Computed values

| compound | space group | theory | remark | energy of mixing from SrTiO3 and BaTiO3 in the R-3c structure [meV/atom] |
|---|---|---|---|---|
| ordered Ba0.5Sr0.5TiO3 | Fm-3m | rigid-ion Morse (force field) | doubtful: the cell and its end members may not have kept one structure | 5.880 |